Simulation summary

At the r2SCAN+rVV10 level, (1-ethyl-1,4-cyclohexadiene)(ethylbenzene)ruthenium adsorbed on amorphous SiO₂ with 4.1 Si-CH₃ groups/nm² (surface cell area 1.45 nm²) (remark: one patch of a glass that a learned potential made; the slab may have a lower form) shows a dipole moment change per cell upon adsorption (positive end outward = positive) of -0.24 e Å, a ZPVE contribution to the adsorption energy of 0.02 eV and an entropy change upon adsorption within the harmonic approximation, T = 250 °C, p = 1 bar of -199 J/(mol K).

According to transition-state theory on optB88-vdW//r2SCAN+rVV10, tricarbonyl(trimethylenemethane)ruthenium adsorbed on a full inhibitor layer of 3-hexyne (bound by hexyne + H* → C6H11*; 3.1 per nm²), less one molecule per cell, on TiN(111), with a full layer of O in the places of the next N, and H on one O in three (1.62 nm² cell, gas at 10 Pa) (remark: not checked against measurements; with estimated vibrations) has a log10 of the equilibrium fractional coverage by the intact molecule at 250 °C, ignoring reactions of -8.2.

At the transition-state theory on rev-vdW-DF2//r2SCAN+rVV10 level, the reaction [C4H10O3Si]H* + RuO4 → [C4H10O3Si]ORuO2(OH)* at a full inhibitor layer of butyltrihydroxysilane (bound by Si(nBu)(OH)3 → SiC4H11O3* + ½ H2; 5.4 per nm²) on clean Cu(111) surface (supercell area 1.48 nm², p_gas = 10 Pa) (remark: not checked against measurements; the reference layer relaxed to a lower form; with estimated vibrations) shows a log10 of the net rate per site in s⁻¹ at 150 °C, ignoring competing reactions of -10.4, a log10 of the net rate per site in s⁻¹ at 250 °C, ignoring competing reactions of -8.4 and a log10 of the net rate per site in s⁻¹ at 350 °C, ignoring competing reactions of -7.8.

At the RPBE//r2SCAN+rVV10 level, the reaction MoOCl4 → MoOCl3* + Cl* on pristine cubic TaN(100), distorted (surface cell area 1.54 nm²) (remark: r2SCAN+rVV10 missed its lab check on barriers; a bond of the adsorbed molecule is much longer than in the gas; a structure isn't fully relaxed; its electronic state is in doubt; other bonds change too; the ideal slab's distortion is peculiar to this cell) shows an activation barrier from the adsorbed state of 0.46 eV.

At the transition-state theory on r2SCAN+rVV10 level, the reaction C4H7O* + H2 → butanal + H* at a full inhibitor layer of butanal (bound by butanal → C4H7O* + ½ H2; 6.1 per nm²) on bare Co(0001) (1.47 nm² cell, gas at 10 Pa) (remark: this method missed its lab check on layers' densities and losses; a higher saddle may lie on the way; an upper limit; the reference surface relaxed to a lower form; the surface rearranged as it relaxed) shows a log10 of the net rate per site in s⁻¹ at 150 °C, ignoring competing reactions of -3.4, a log10 of the net rate per site in s⁻¹ at 250 °C, ignoring competing reactions of -2.3, a log10 of the net rate per site in s⁻¹ at 350 °C, ignoring competing reactions of -1.6 and a log10 of the net rate per site in s⁻¹ at 450 °C, ignoring competing reactions of -1.0.

At the transition-state theory on HSE06-D3(BJ)//r2SCAN+rVV10 level, the reaction Si3H8 → SiH(SiH3)2* + H* (opening one of the surface's Si-Si bonds) on H-terminated Si(110) (one H per top-layer Si atom) (supercell area 1.25 nm², p_gas = 10 Pa) (remark: r2SCAN+rVV10 missed its lab check on sticking probabilities; with estimated vibrations) shows a log10 of the rate constant from the adsorbed state in s⁻¹ at 250 °C of -11.3.

According to transition-state theory on HSE06-D3(BJ)//r2SCAN+rVV10, HfCl4 adsorbed on a full inhibitor layer of pinacolborane (bound by HBpin + H* → BC6H12O2* + H2; 3.3 per nm²) on a-HfO₂ with an OH site density of 6.7 sites/nm² (supercell area 1.19 nm², p_gas = 10 Pa) (remark: not checked against measurements; one patch of a glass that a learned potential made; with estimated vibrations) has a log10 of the equilibrium fractional coverage by the intact molecule at 250 °C, ignoring reactions of -8.5.

At the rev-vdW-DF2//r2SCAN+rVV10 level, the reaction Hf(MeCp)2Me(OMe) → Hf(MeCp)2(OMe)* + Me* (Hf(MeCp)2Me(OMe) = methoxo(methyl)bis(methylcyclopentadienyl)hafnium) on a-Al₂O₃ with 7.2 F/nm² (surface cell area 2.22 nm²) (remark: not checked against measurements; a structure isn't fully relaxed; one patch of a glass that a learned potential made; the slab has a lower form) shows an energy of the adsorbed products relative to the separated reactants of -1.20 eV.

According to optB88-vdW//r2SCAN+rVV10, the reaction Mo(PhEt)(PhEt·H)* + H2 → MoH(PhEt)* + PhEt·H2 on amorphous Ta2O5 with 4.7 OH per nm², carrying the product of O-H* + Mo(PhEt)2 → O-Mo(PhEt)(PhEt·H)* (1.27 nm² cell) (remark: not checked against measurements; one patch of a glass that a learned potential made; the precursor's own reaction is doubtful; the reference surface isn't in its lowest form; the slab has a lower form; the surface rearranged as it relaxed) has an energy of the adsorbed products relative to the separated reactants of 0.19 eV, a reaction energy from the separated reactants to the separated products of 0.48 eV and a reaction energy for desorption of the gaseous product of 0.29 eV.

According to transition-state theory on optB88-vdW//r2SCAN+rVV10, the reaction C3H7O* + H2 → iPrOH + H* at a full inhibitor layer of isopropanol (bound by iPrOH → C3H7O* + ½ H2; 3.8 per nm²) on clean Ru(0001) surface (supercell area 1.57 nm², p_gas = 10 Pa) (remark: r2SCAN+rVV10 missed its lab check on layers' densities and losses; a lower path may exist; the adsorbed molecule has a nearly broken bond; the loss may only thin the layer) has a log10 of the net rate per site in s⁻¹ at 150 °C, ignoring competing reactions of -1.5, a log10 of the net rate per site in s⁻¹ at 250 °C, ignoring competing reactions of -0.7, a log10 of the net rate per site in s⁻¹ at 350 °C, ignoring competing reactions of -0.1 and a log10 of the net rate per site in s⁻¹ at 450 °C, ignoring competing reactions of 0.3.

According to optB88-vdW//r2SCAN+rVV10, the reaction C4H12NOSi* + H2O → C4H13NOSi + OH* at a full inhibitor layer of bis(dimethylamino)dimethylsilane (bound by SiMe2(NMe2)2 + H* → SiC4H12N* + C2H7N; 2.0 per nm²) on model native oxide of Mo: a-MoO₃, 4.1 OH nm⁻² (surface cell area 1.46 nm²) (remark: r2SCAN+rVV10 missed its lab check on layers' densities and losses; from a constrained structure, not a true saddle; one patch of a glass that a learned potential made) has an activation barrier from the adsorbed state of 1.42 eV and a transition-state level, with the zero of energy at the separated reactants of 0.58 eV.

At the r2SCAN+rVV10 level, the reaction Mo(PhEt)2 → C16H19Mo* + H* (by C-H scission; Mo(PhEt)2 = bis(ethylbenzene)molybdenum) on amorphous WO₃ with an OH density of 4.1 nm⁻², as a model of native W oxide (surface cell area 1.46 nm²) (remark: not checked against measurements; one patch of a glass that a learned potential made) shows an energy of the adsorbed products relative to the separated reactants of -0.23 eV.